Simulation summary

Crystal  Case  Theory  Remark  ETS − E(separately adsorbed products) [eV]
dissociation of adsorbed HF into adsorbed F and H on Mo(110) with 10.7 preadsorbed O atoms per nm²  periodic surface cell of 1.12 square nanometres  optB88-vdW//rev-vdW-DF2  the same calculation in rev-vdW-DF2 missed its lab check on clean surfaces' barriers; the layer rearranges into a lower form than its reference; the layer has a lower arrangement that the search missed  1.97